Calculated properties

formula & system & method & remark & result \\
\hline
wz-GaN & (0001) film at -2% biaxial strain, uniform polarization reversal through the layered hexagonal structure & r2SCAN+rVV10 & - & half the switched polarization along c 142.6 μC cm⁻²; average anion displacement during polarization switching, measured against the cations 1.343 Å; effective anion charge averaged over the switching path -2.91 e \\
Ga-substituted wurtzite Al$_{0.67}$Sc$_{0.33}$N (50% cation-site substitution) & stress-free, one quasi-random Ga24Sc16Al8N48 cell, uniform polarization reversal through the layered hexagonal structure & DFT (LDA) & - & half the switched polarization along c 117.7 μC cm⁻² \\
Sc-substituted wurtzite AlN (41.7% cation-site substitution) & (0001) film at +2% biaxial strain, one quasi-random Al28Sc20N48 cell, uniform polarization reversal through the layered hexagonal structure & DFT (LDA) & - & half the switched polarization along c 66.6 μC cm⁻² \\
Sc-substituted wurtzite GaN (8.33% cation-site substitution) & stress-free, one quasi-random Ga44Sc4N48 cell, uniform polarization reversal through the layered hexagonal structure & DFT (r2SCAN) & - & half the switched polarization along c 129.8 μC cm⁻² \\
Y-substituted wurtzite GaN (16.7% cation-site substitution) & (0001) film at +2% biaxial strain, one quasi-random Ga40Y8N48 cell, uniform polarization reversal through the layered hexagonal structure & r2SCAN+rVV10 & - & half the switched polarization along c 111.5 μC cm⁻²; average anion displacement during polarization switching, measured against the cations 1.139 Å; effective anion charge averaged over the switching path -3.06 e \\
B-substituted wurtzite Al$_{0.75}$Sc$_{0.25}$N (8.33% cation-site substitution) & (0001) film at -3% biaxial strain, one quasi-random Al32Sc12B4N48 cell, uniform polarization reversal through the layered hexagonal structure & DFT (r2SCAN) & - & half the switched polarization along c 136.9 μC cm⁻² \\
wz-ZnO & (0001) film at -2% biaxial strain, uniform polarization reversal through the layered hexagonal structure & DFT (LDA) & - & half the switched polarization along c 97.3 μC cm⁻² \\
Gd-substituted wurtzite AlN (16.7% cation-site substitution) & (0001) film at +3% biaxial strain, one quasi-random Al40Gd8N48 cell, uniform polarization reversal through the layered hexagonal structure & DFT (r2SCAN) & - & half the switched polarization along c 106.8 μC cm⁻² \\
wurtzite AlN with Sc on 25% of the cation sites & (0001) film at -1% biaxial strain, one quasi-random Al36Sc12N48 cell, uniform polarization reversal through the layered hexagonal structure & r2SCAN+rVV10 & - & half the switched polarization along c 122.9 μC cm⁻²; average anion displacement during polarization switching, measured against the cations 1.148 Å; effective anion charge averaged over the switching path -2.97 e \\
wurtzite GaN with B on 16.7% of the cation sites & (0001) film at +3% biaxial strain, one quasi-random Ga40B8N48 cell, uniform polarization reversal through the layered hexagonal structure & DFT (LDA) & - & half the switched polarization along c 136.4 μC cm⁻² \\
wurtzite Al0.67Sc0.33N with Ga on 8.33% of the cation sites & (0001) film at -1% biaxial strain, one quasi-random Al28Sc16Ga4N48 cell, uniform polarization reversal through the layered hexagonal structure & DFT-PBEsol & - & half the switched polarization along c 116.9 μC cm⁻² \\
Sc-substituted wurtzite GaN (16.7% cation-site substitution) & (0001) film at -1% biaxial strain, one quasi-random Ga40Sc8N48 cell, uniform polarization reversal through the layered hexagonal structure & r2SCAN+rVV10 & - & half the switched polarization along c 130.6 μC cm⁻²; average anion displacement during polarization switching, measured against the cations 1.287 Å; effective anion charge averaged over the switching path -2.95 e \\
Y-substituted wurtzite Al$_{0.75}$Sc$_{0.25}$N (16.7% cation-site substitution) & (0001) film at +2% biaxial strain, one quasi-random Al28Sc12Y8N48 cell, uniform polarization reversal through the layered hexagonal structure & r2SCAN+rVV10 & - & half the switched polarization along c 85.9 μC cm⁻²; average anion displacement during polarization switching, measured against the cations 0.861 Å; effective anion charge averaged over the switching path -3.10 e \\
Pca21 Y:ZrO$_2$ (6.25% Y on the cation sublattice, 1.56% compensating V_O on the O sublattice, dopants filling adjacent (001) cation planes in sequence) & stress-free, Zr30Y2O63 cell, uniform polarization reversal through the tetragonal structure & r2SCAN+rVV10 & - & half the switched polarization along c 44.8 μC cm⁻²; average anion displacement during polarization switching, measured against the cations 0.490 Å; effective anion charge averaged over the switching path -1.98 e \\
Pca2₁ ZrO$_2$ with 12.5% Y on cation sites and compensating vacancies on 3.12% of O sites, dopants filling adjacent cation planes perpendicular to the b axis in turn & stress-free, Zr28Y4O62 cell, uniform polarization reversal through the tetragonal structure & r2SCAN+rVV10 & the polar phase is strongly distorted; includes an atom's hop to another site & half the switched polarization along c 32.3 μC cm⁻²; average anion displacement during polarization switching, measured against the cations 0.360 Å; effective anion charge averaged over the switching path -1.99 e \\
wurtzite Al0.67Sc0.33N with Ga on 16.7% of the cation sites & stress-free, one quasi-random Al24Sc16Ga8N48 cell, uniform polarization reversal through the layered hexagonal structure & DFT-PBEsol & - & half the switched polarization along c 111.9 μC cm⁻² \\